PBE0-D3(BJ)//ωB97X-D3(BJ) gives the gas-phase protolysis MnCp2 + CH3OH → Mn(CH3O)Cp + CpH (remark: the same calculation in ωB97M-V missed its lab check on transition metals' reaction enthalpies; a ground state's spin is unsure) a ΔHr(T = 298 K) of 42.7 kJ/mol.
DD-r2SCAN gives Pd at the Al position (PdAl) in AlN (net spin 2 μB at charge +1 and 3 μB at charge 0) (remark: such values missed their lab check) a Franck–Condon relaxation energy in charge state +1 after a vertical transition from charge state 0 of 0.64 eV, a Huang–Rhys factor in charge state +1, starting from the geometry of charge state 0 of 14, a ħΩ (charge +1, +1/0 configuration coordinate) of 37 meV, a Franck–Condon relaxation energy in charge state 0 after a vertical transition from charge state +1 of 0.71 eV, a Huang–Rhys factor in charge state 0, starting from the geometry of charge state +1 of 15 and a ħΩ (charge 0, +1/0 configuration coordinate) of 38 meV.
rev-vdW-DF2 predicts that the elementary step H2O* → OH* + H* on the Si termination of tetragonal WSi2(112) at 14.5 nm⁻² O precoverage (1.24 nm² cell) (remark: this method missed its lab check on clean surfaces' barriers; the surface itself rearranges; the layer rearranges into a lower form than its reference; the layer rearranges into a higher form than its reference, and a lower one may exist; the layer has a lower arrangement that the search missed; may include a further rebuilding of the surface; only an estimate, as no saddle converged) has a reverse Ea relative to isolated adsorbed products of 2.40 eV.
PBEsol predicts that diffusion of the N self-interstitial along the Σ13 (510)[001] symmetric tilt grain boundary in rock-salt TiN (remark: not checked against measurements) has a migration barrier along [001] of 0.96 eV.
PBEsol predicts that diffusion of Si along the coincidence interface between Cu(111) and N-terminated TiN(111) (matched at 4:3 surface cells, rotated by 30°, TiN strained by -2.4% and -2.4%) (remark: the same calculation in r2SCAN missed its lab check; an idealized interface) has an energy change on segregation from the lowest-energy site in bulk Cu (negative if energetically favourable) of -0.36 eV.
r2SCAN gives a Na–N defect pair (NaZn–NO) in OZn (charge +4, C1 symmetry, local vibrational mode: the highest of 5 found about its light atoms, mainly a stretch of O-N) (remark: further local modes may be missing) a proportion of the vibrational mode's kinetic energy localised on the nitrogen of the defect of 0.56, a modal KE fraction (O neighbour, 1.25 Å from defect N) of 0.40, a modal KE fraction (O neighbour, 1.27 Å from defect N) of 0.04 and a tilt of the defect N atom's oscillation direction away from the c-axis of 85 °.
ωB97M-V//ωB97X-D3(BJ) predicts that the gas-phase reaction Hf(N(CH3)2)3Cp + cyclo[CH2SiH2CH2SiH2] → Hf(CH2SiH2CH2SiH2(cyclo[CHCHCHCHCH]))(N(CH3)2)3 (second reactant: a molecular model of a carbosilane ring of two Si; surface modeled: a low-k organosilicate) (remark: not checked against measurements; another of the model's groups binds in the highest saddle, which may lie too low) has a Δ‡H at 298 K (singlet PES, referenced to separated reactants) of 194.1 kJ/mol.
r2SCAN+rVV10 gives an O atom (bonded to C, and to Zr of the surface) of intact adsorbed RuCpEt(CO)2 on ZrO2(-111) (monoclinic, hydroxylated, bridging OH at 4.5 nm⁻²) (coverage 0.75 per nm²) a d(O–C) of 1.16 Å, a r(O_ads–Zr_surf) of 2.59 Å and a vertical distance above the highest heavy atom of the adsorbate-free surface of 1.3 Å.
r2SCAN+rVV10 predicts that polar o-ZrO2 co-doped on the cation sublattice with La (6.25%) and Ta (6.25%) ((001) film at -2% biaxial strain, one quasi-random Zr28La2Ta2O64 cell, uniform polarization reversal with the polar and spacer layers swapping roles) (remark: not checked against measurements) has a ferroelectric switching barrier of 31.9 meV per formula unit, an energy offset of the reversed-polarization state from the starting state, without dopant migration of -3.8 meV per formula unit and a Psp (half the switching charge along c) of 57.9 μC cm⁻².
PBEsol gives the band of the Hf-Cl stretch of Cl bonded to Hf (one mode per cell) at the reacting site after the step HfCl3* → HfCl2* + Cl* (earlier: HfCl4 dissociates at its bond to Cl) on HfO2(-111) (monoclinic, clean surface) (1.3 nm² cell) (remark: such values missed their lab check in r2SCAN+rVV10; the product may have lower forms; less sure, as it couples to atoms that were held) an ω_harm of 383 1/cm.
r2SCAN gives an In atom (bonded to 5 O; 2.57 Å from the defect) at interstitial H (charge +1; as a hydroxyl; nearest metals In at 2.5 Å, In at 2.6 Å, Zn at 2.7 Å, In at 2.8 Å and Zn at 2.9 Å) in amorphous In-Zn oxide (In:Zn = 2:1) (remark: such values missed their lab check, which had only other elements; a learned potential made the glass) a ¹¹⁵In C_Q of 163 MHz and an EFG asymmetry parameter η of 0.73.
r2SCAN predicts that Fd-3m diamond containing 2.8×10²¹ cm⁻³ of substitutional Tl (1.56% of all C sites) (periodic array of neutral dopants, at the undoped r2SCAN lattice, no spin-orbit coupling) (remark: not checked against measurements) has a change in CBM energy due to doping, with the host atom cores as reference of 0.035 eV, a Bloch spectral weight of the CB edge of 87 %, a Tl contribution to the conduction band minimum of 3.1 % and an exchange splitting of the conduction band minimum (minority minus majority spin) of 0.019 eV.